Formula & Symmetry & Functional & Density of states within about 0.4 eV of the Fermi level [states/eV per atom] \\
\hline
HfZrTi$_{2}$As$_{2}$ & Cmmm & HSE & 0.416 \\
WHf$_{3}$S$_{4}$Se$_{4}$ & R3m & GGA-PBEsol & 0.368 \\